{"compound": "W (110), bare", "system": "reaction [O]* + MoCl5 → Cl* + [O]MoCl4* at a full inhibitor layer of CF3COOH (bound by CF3COOH → C2OF3* + O* + ½ H2; 3.4 per nm²), A = 1.48 nm², P = 10 Pa", "method": "transition-state theory on r2SCAN+rVV10", "remark": "not checked against measurements; other bonds change too; the product can fall back, so it assumes a further step that takes 1 s; with estimated vibrations", "log10 of the net rate per site in s⁻¹, ignoring competing reactions (250 °C)": 4.1, "log10 of the net rate per site in s⁻¹, ignoring competing reactions (400 °C)": 1.7, "log10 of the net rate per site in s⁻¹, ignoring competing reactions (550 °C)": -1.1}
{"compound": "amorphous HfO2 surface with an OH density of 6.7 nm⁻²", "system": "reaction [C4H10N]* + HfCp(NMe2)3 → NMe2* + [C4H10N]Hf(C5H5)(NMe2)2 (HfCp(NMe2)3 = (cyclopentadienyl)tris(dimethylamido)hafnium) at a full inhibitor layer of butylamine (bound by BuNH2 + OH* → C4H10N* + H2O; 4.2 per nm²), less one molecule per cell,, A = 1.19 nm², P = 10 Pa", "method": "transition-state theory on ωB97M-V//r2SCAN+rVV10", "remark": "not checked against measurements; from a constrained structure, not a true saddle; in the adsorbed product the ligand only bridges to the surface; one patch of a glass that a learned potential made; the constraint may raise the top; with estimated vibrations", "log10 of the net rate per site in s⁻¹, ignoring competing reactions (150 °C)": -9.1, "log10 of the net rate per site in s⁻¹, ignoring competing reactions (250 °C)": -8.8, "log10 of the net rate per site in s⁻¹, ignoring competing reactions (350 °C)": -8.5}
{"compound": "amorphous SiO2 surface with an OH density of 4.1 nm⁻²", "system": "reaction [C5H13O2Si]* + Ru(tmm)(CO)3 → [C5H13O2Si]Ru(tmm)(CO)2* + CO (Ru(tmm)(CO)3 = tricarbonyl(trimethylenemethane)ruthenium) at a full inhibitor layer of trimethoxy(propyl)silane (bound by Si(nPr)(OMe)3 + H* → SiC5H13O2* + CH4O; 2.8 per nm²), less one molecule per cell,, A = 1.45 nm², P = 10 Pa", "method": "transition-state theory on rev-vdW-DF2//r2SCAN+rVV10", "remark": "not checked against measurements; an unconfirmed saddle; one patch of a glass that a learned potential made; the slab has a lower form; with estimated vibrations", "log10 of the net rate per site in s⁻¹, ignoring competing reactions (150 °C)": -18.0, "log10 of the net rate per site in s⁻¹, ignoring competing reactions (250 °C)": -14.8, "log10 of the net rate per site in s⁻¹, ignoring competing reactions (350 °C)": -12.7}
{"compound": "a-Si3N4 surface bearing 4.3 NH2 groups and 4.3 NH groups per nm²", "system": "reaction N-H* + Mo(MeCp)(CO)2(NO) → N-Mo(CO)2(NO)* + MeCpH (Mo(MeCp)(CO)2(NO) = dicarbonyl(methylcyclopentadienyl)(nitrosyl)molybdenum), A = 1.16 nm², P = 10 Pa", "method": "transition-state theory on ωB97M-V//r2SCAN+rVV10", "remark": "r2SCAN+rVV10 missed its lab check on sticking probabilities; its edge-sharing tetrahedra may be unusually reactive; one patch of a glass that a learned potential made; the slab has a lower form; with estimated vibrations", "log10 of the net rate per site in s⁻¹, ignoring competing reactions (150 °C)": -11.9, "log10 of the net rate per site in s⁻¹, ignoring competing reactions (250 °C)": -10.1, "log10 of the net rate per site in s⁻¹, ignoring competing reactions (350 °C)": -8.8, "log10 of the net rate per site in s⁻¹, ignoring competing reactions (450 °C)": -7.9}
{"compound": "amorphous MoO3 with 4.1 OH/nm² (model of the native oxide on Mo)", "system": "reaction O-H* + Ru(tmm)(CO)3 → O-Ru(CO)3(tmm·H)* (Ru(tmm)(CO)3 = tricarbonyl(trimethylenemethane)ruthenium) at a full inhibitor layer of 3-hexyne (bound by hexyne + H* → C6H11*; 2.7 per nm²), A = 1.46 nm², P = 10 Pa", "method": "transition-state theory on optB88-vdW//r2SCAN+rVV10", "remark": "not checked against measurements; a structure isn't fully relaxed; from a constrained structure, not a true saddle; one patch of a glass that a learned potential made; the product can fall back, so it assumes a further step that takes 1 s; with estimated vibrations", "log10 of the net rate per site in s⁻¹, ignoring competing reactions (150 °C)": -17.6, "log10 of the net rate per site in s⁻¹, ignoring competing reactions (250 °C)": -16.7, "log10 of the net rate per site in s⁻¹, ignoring competing reactions (350 °C)": -16.2}
{"compound": "bare Ru(0001)", "system": "reaction Ru(tmm)(CO)3 → Ru(tmm)(CO)3* (between the inhibitors; Ru(tmm)(CO)3 = tricarbonyl(trimethylenemethane)ruthenium) at a full inhibitor layer of acetylacetone (enol) (bound by Hacac → C5H7O2* + ½ H2; 2.5 per nm²), less one molecule per cell,, 1.57 nm² cell, gas at 10 Pa", "method": "transition-state theory on optB88-vdW//r2SCAN+rVV10", "remark": "not checked against measurements; from a constrained structure, not a true saddle; the top may be a constrained point on the way into the layer; with estimated vibrations", "log10 of the net rate per site in s⁻¹, ignoring competing reactions (150 °C)": 4.1, "log10 of the net rate per site in s⁻¹, ignoring competing reactions (250 °C)": 3.7, "log10 of the net rate per site in s⁻¹, ignoring competing reactions (350 °C)": 2.9}
{"compound": "amorphous Al2O3 with 7.2 OH per nm²", "system": "reaction [C6H5S]* + Mo(CO)6 → [C6H5S]Mo(CO)5* + CO at a full inhibitor layer of benzenethiol (bound by PhSH + OH* → C6H5S* + H2O; 2.7 per nm²), less one molecule per cell,, 1.11 nm² cell, gas at 10 Pa", "method": "transition-state theory on ωB97M-V//r2SCAN+rVV10", "remark": "not checked against measurements; one patch of a glass that a learned potential made; the slab has a lower form; with estimated vibrations", "log10 of the net rate per site in s⁻¹, ignoring competing reactions (150 °C)": -4.4, "log10 of the net rate per site in s⁻¹, ignoring competing reactions (250 °C)": -3.7, "log10 of the net rate per site in s⁻¹, ignoring competing reactions (350 °C)": -3.2}
{"compound": "Mo (110), bare", "system": "reaction ZnEt2 → ZnC2H5* + C2H5* (ZnEt2 = diethylzinc), A = 1.12 nm², P = 10 Pa", "method": "transition-state theory on rev-vdW-DF2//r2SCAN+rVV10", "remark": "this method missed its lab check on sticking probabilities; from a constrained structure, not a true saddle; with estimated vibrations", "log10 of the net rate per site in s⁻¹, ignoring competing reactions (150 °C)": -10.7, "log10 of the net rate per site in s⁻¹, ignoring competing reactions (250 °C)": -6.2, "log10 of the net rate per site in s⁻¹, ignoring competing reactions (350 °C)": -3.4, "log10 of the net rate per site in s⁻¹, ignoring competing reactions (450 °C)": -2.5}
{"compound": "Cu (111), bare", "system": "reaction [C4H10N]* + Ru(EtCp)2 → EtCp* + [C4H10N]Ru(EtCp) (Ru(EtCp)2 = bis(ethylcyclopentadienyl)ruthenium) at a full inhibitor layer of butylamine (bound by BuNH2 → C4H10N* + ½ H2; 6.1 per nm²), A = 1.48 nm², P = 10 Pa", "method": "transition-state theory on rev-vdW-DF2//r2SCAN+rVV10", "remark": "not checked against measurements; a surface atom is drawn up, over an unknown barrier; an inhibitor lifts off the surface, over an unknown barrier; from a constrained structure, not a true saddle; the final products' energy is unknown; with estimated vibrations", "log10 of the net rate per site in s⁻¹, ignoring competing reactions (150 °C)": -62.3, "log10 of the net rate per site in s⁻¹, ignoring competing reactions (250 °C)": -50.5, "log10 of the net rate per site in s⁻¹, ignoring competing reactions (350 °C)": -42.5}
{"compound": "H-capped silicon (100)-(2×1) surface, one H on each atom of the dimers", "system": "reaction BCl3 → BCl2* + Cl* (opening one of the surface's Si-Si bonds), A = 1.18 nm², P = 10 Pa", "method": "transition-state theory on r2SCAN+rVV10", "remark": "this method missed its lab check on sticking probabilities; with estimated vibrations", "log10 of the net rate per site in s⁻¹, ignoring competing reactions (150 °C)": -20.4, "log10 of the net rate per site in s⁻¹, ignoring competing reactions (250 °C)": -16.5, "log10 of the net rate per site in s⁻¹, ignoring competing reactions (350 °C)": -13.8, "log10 of the net rate per site in s⁻¹, ignoring competing reactions (450 °C)": -12.1}
{"compound": "hydroxylated ZrO2(-111) in the monoclinic phase, with 4.5 bridging OH/nm²", "system": "reaction Zr(NMe2)4 → Zr(NMe2)3* + NMe2* (Zr(NMe2)4 = tetrakis(dimethylamido)zirconium) at a full inhibitor layer of (dimethylamino)trimethylsilane (bound by SiMe3(NMe2) + H* → SiC3H9* + C2H7N; 3.0 per nm²), A = 1.33 nm², P = 10 Pa", "method": "transition-state theory on rev-vdW-DF2//r2SCAN+rVV10", "remark": "not checked against measurements; a higher saddle may lie on the way; from a constrained structure, not a true saddle; other bonds change too; with estimated vibrations", "log10 of the net rate per site in s⁻¹, ignoring competing reactions (150 °C)": -46.7, "log10 of the net rate per site in s⁻¹, ignoring competing reactions (250 °C)": -39.4, "log10 of the net rate per site in s⁻¹, ignoring competing reactions (350 °C)": -34.4}
{"compound": "Ta (110), bare", "system": "reaction aniline → NHPh* + H* (by N-H scission), A = 1.23 nm², P = 10 Pa", "method": "transition-state theory on rev-vdW-DF2//r2SCAN+rVV10", "remark": "this method missed its lab check on sticking probabilities; with estimated vibrations", "log10 of the net rate per site in s⁻¹, ignoring competing reactions (150 °C)": 4.4, "log10 of the net rate per site in s⁻¹, ignoring competing reactions (250 °C)": 4.4, "log10 of the net rate per site in s⁻¹, ignoring competing reactions (350 °C)": 4.3, "log10 of the net rate per site in s⁻¹, ignoring competing reactions (450 °C)": 4.3}
{"compound": "amorphous Ta2O5 surface with an OH density of 4.7 nm⁻²", "system": "reaction O-H* + Ru(EtCp)(NC4H4) → O-Ru(EtCp)* + pyrrole (Ru(EtCp)(NC4H4) = (ethylcyclopentadienyl)(pyrrolyl)ruthenium), A = 1.27 nm², P = 10 Pa", "method": "transition-state theory on optB88-vdW//r2SCAN+rVV10", "remark": "r2SCAN+rVV10 missed its lab check on sticking probabilities; a lower path may exist; one patch of a glass that a learned potential made; the slab has a lower form", "log10 of the net rate per site in s⁻¹, ignoring competing reactions (150 °C)": -4.1, "log10 of the net rate per site in s⁻¹, ignoring competing reactions (250 °C)": 0.0, "log10 of the net rate per site in s⁻¹, ignoring competing reactions (350 °C)": 2.7, "log10 of the net rate per site in s⁻¹, ignoring competing reactions (450 °C)": 3.6}
{"compound": "bare (100) face of TiN", "system": "reaction MoCl5 → MoCl4* + Cl*, A = 1.16 nm², P = 10 Pa", "method": "transition-state theory on rev-vdW-DF2//r2SCAN+rVV10", "remark": "this method missed its lab check on sticking probabilities; the product can fall back, so it assumes a further step that takes 1 s", "log10 of the net rate per site in s⁻¹, ignoring competing reactions (150 °C)": 2.5, "log10 of the net rate per site in s⁻¹, ignoring competing reactions (250 °C)": 2.8, "log10 of the net rate per site in s⁻¹, ignoring competing reactions (350 °C)": 2.4, "log10 of the net rate per site in s⁻¹, ignoring competing reactions (450 °C)": 2.1}
{"compound": "4H-SiC(0001), with one OH on each top Si atom", "system": "reaction Mo(CO)6 → Mo(CO)5* + CO, 0.98 nm² cell, gas at 10 Pa", "method": "transition-state theory on optB88-vdW//r2SCAN+rVV10", "remark": "r2SCAN+rVV10 missed its lab check on sticking probabilities; on the hexagonally stacked one of this polytype's two terraces", "log10 of the net rate per site in s⁻¹, ignoring competing reactions (150 °C)": -11.4, "log10 of the net rate per site in s⁻¹, ignoring competing reactions (250 °C)": -9.1, "log10 of the net rate per site in s⁻¹, ignoring competing reactions (350 °C)": -7.6, "log10 of the net rate per site in s⁻¹, ignoring competing reactions (450 °C)": -6.4}
{"compound": "amorphous WO3 with 4.1 OH/nm² (model of the native oxide on W)", "system": "reaction O-H* + HfCp2Cl2 → O-Hf(C5H5)2Cl* + HCl (HfCp2Cl2 = dichlorobis(cyclopentadienyl)hafnium), A = 1.46 nm², P = 10 Pa", "method": "transition-state theory on r2SCAN+rVV10", "remark": "this method missed its lab check on sticking probabilities; a lower path may exist; a structure isn't fully relaxed; one patch of a glass that a learned potential made", "log10 of the net rate per site in s⁻¹, ignoring competing reactions (150 °C)": 2.8, "log10 of the net rate per site in s⁻¹, ignoring competing reactions (250 °C)": 1.8, "log10 of the net rate per site in s⁻¹, ignoring competing reactions (350 °C)": 1.1, "log10 of the net rate per site in s⁻¹, ignoring competing reactions (450 °C)": 0.7}